At the r2SCAN meta-GGA level, monoclinic ordered In0.75Al0.25P0.75Sb0.25 (Pm) shows an average volume per atom of 26 Å³/atom.